LAK on r2SCAN geometries run on amorphous In-Ga-Zn oxide (In:Ga:Zn = 3:1:2), O atom (bonded to 2 In and 1 Zn; 3.65 Å from the defect) at interstitial H (charge +1; as a hydroxyl; nearest metals In at 2.6 Å, In at 2.6 Å, In at 2.7 Å, In at 3.1 Å and In at 3.3 Å) (remark: such values missed their lab check; a learned potential made the glass) finished: ¹⁷O quadrupole coupling C_Q (eQV_zz/h) = 4.16 MHz
DD-r2SCAN run on θ-alumina, hafnium dopant on an aluminum site (HfAl), ground-state structure at each charge state q (remark: the supercell may bias an open shell's anisotropy; not checked against measurements) finished: minimum principal component of the elastic dipole tensor for q = 0 (positive = expansive) = 10.8 eV, P2 (q = 0), elastic dipole tensor eigenvalue with P1 ≤ P2 ≤ P3 (positive for expansion) = 16.4 eV, highest principal component of the elastic dipole tensor, P_max (charge state 0, positive for expansion of the host) = 20.9 eV
HISS run on complex of fluorine with a Si dangling bond (back-bonded to 2 Si + 1 O) in the near-interface region of Al2O3 on Si(001), interface 2 (lower Si(001) face in contact with Al2O3), 0.6 Å into the Si (remark: one site in one model; shallow levels aren't counted; a lower structure may be missing) finished: defect charge stable across the Si bandgap = 0.00 e
r2SCAN+rVV10 run on clean tungsten (110) surface, reaction Mo(C6H6)2 → C12H11Mo* + H* (by C-H scission) at a full inhibitor layer of butanethiol (bound by BuSH → C4H9* + S* + ½ H2; 2.7 per nm²), less one molecule per cell,, 1.48 nm² surface unit cell (remark: not checked against measurements; a higher saddle may lie on the way; a spectator ligand has slipped on or left its metal; a structure isn't fully relaxed; an unconfirmed saddle; the inhibitors move aside, over an unknown barrier) finished: ETS relative to the separated reactants = -2.12 eV, change in transition-state energy due to the inhibitor (inhibited − uninhibited, most favorable site on each) = 1.73 eV
RPBE//PBE0-D3(BJ) run on gas-phase reaction Al(CH3CH(CH2)CH3)2(acac) → Al(CH3CH(CH2)CH3)(acac)(CH3) + CH3CHCH2, acac: acetylacetonate (remark: the same calculation in ωB97M-V missed its lab check on main-group barriers) finished: ΔH‡(298 K), single step = 224.3 kJ/mol
harmonic transition-state theory on RPBE//rev-vdW-DF2 run on CH3CH* → CH3* + CH* on the N-terminated ε-TaN(10-11) surface finished: log10 of the forward rate constant in s⁻¹ at 200 °C = 7.3, log10 of the forward rate constant in s⁻¹ at 300 °C = 8.3, log10 of the forward rate constant in s⁻¹ at 400 °C = 9.1, lg(k_rev/s⁻¹) at 300 °C, site-normalised, unit coverages = 0.5
r2SCAN+rVV10 run on polar o-HfO2 with 3.12% of the cations replaced by Mg and 1.56% of the O sites left vacant as compensation, (001) epitaxial film, biaxial strain of +1%, alloy modelled by one Hf31MgO63 SQS, spatially uniform switching where the spacer layers turn polar and the polar layers turn into spacers finished: mean anion shift relative to the cation sublattice = 0.533 angstrom, effective anion charge averaged over the switching path = -1.91 e
r2SCAN-D4//PBE0-D3(BJ) run on gas-phase reaction Zr(OiPr)4 + H2O → Zr(OH)(OiPr)3 + iPrOH (remark: not checked against measurements; the saddle lies below the separated products; the reactants first form a complex; the barrier from the reactants' complex may be much higher) finished: enthalpy of activation, ΔH‡, at T = 298 K for a single step, with separated reactants as the zero of enthalpy = -23.5 kJ/mol